{"formula": "boron phosphide (BP)", "case": "(110) film, about 10 Å thick, with N for the outermost P", "xc": "DFT (PBE)", "electron affinity [eV]": 4.05}
{"formula": "hexagonal iron telluride (11-20) surface", "case": "8.0 Å film", "xc": "DFT-LDA", "net magnetic moment [μB per atom]": 0.70}
{"formula": "monoclinic magnesium metagermanate (MgGeO3)", "sg": "C2/m", "case": "(001) slab, 12.5 Å film", "xc": "MACE-MPA-0 (machine-learned potential)", "surface energy [J/m²]": 0.64}
{"formula": "2H-zinc sulfide", "experimental value": "band gap 3.91 eV (2H, 2 K, gap at Gamma)", "xc": "PBE0@PBE", "computed smallest direct gap [eV]": 3.958}
{"formula": "monoclinic ordered Al0.5Ga0.5As (010) surface", "sg": "Cm", "case": "11.9 Å film", "xc": "HSE06@PBE", "electron affinity [eV]": 3.61}
{"formula": "indium phosphide (InP)", "case": "(110) slab, 8.3 Å film", "xc": "DFT (PBEsol)", "mean distance to the nearest neighbour [Å]": 2.522, "distance between the film's outermost nuclei [Å]": 6.728, "shortest distance between two atoms [Å]": 2.511}
{"formula": "tetragonal ordered Ba0.5Sr0.5Bi3", "sg": "P4/mmm", "case": "calcium replacing barium, 1 in 4", "xc": "DFT (PBEsol)", "density of states within about 0.4 eV of the Fermi level [states/eV per atom]": 0.536}
{"formula": "HfTiO4", "sg": "Pmc21", "case": "neutral O vacancy (next to 2 Ti), 24-atom cell, from the pure elements", "xc": "DFT-LDA", "remark": "doubtful: it includes the strain energy of another functional's geometry", "formation energy [eV]": 6.35}
{"formula": "orthorhombic NbWMoSi6 (100) surface", "sg": "Fmm2", "case": "6.8 Å film", "xc": "DFT (PBEsol)", "mean distance to the nearest neighbour [Å]": 2.558, "distance between the film's outermost nuclei [Å]": 4.662, "shortest distance between two atoms [Å]": 2.503}
{"formula": "rhombohedral ordered PbS0.6Se0.2Te0.2 (11-20) surface", "sg": "R3m", "case": "8.6 Å film", "xc": "DFT (PBEsol)", "ionization potential [eV]": 4.69}
{"formula": "monoclinic ordered WS0.75Te1.25", "sg": "Pm", "case": "tantalum replacing tungsten (site 3 of 4), 25% Ta", "xc": "r²SCAN+D3(BJ)", "density of states within about 0.4 eV of the Fermi level [states/eV per atom]": 0.314}
{"formula": "orthorhombic Y3Sc4InN8", "sg": "Pmmm", "case": "neutral yttrium-site vacancy (site 2 of 3), 32-atom cell, from the pure elements", "xc": "DFT-LDA", "remark": "doubtful: it includes the strain energy of another functional's geometry", "formation energy [eV]": 9.74}